Simulation summary

Ho4N2S3 [C2/m]
functional: r2SCAN shifted to the HSE06 gap
principal refractive index at 589 nm (axis inclined 49° to c): 2.50
index of refraction at 589 nm along a principal axis tilted 11° from a: 2.55
refractive index along the b axis at 589 nm: 2.56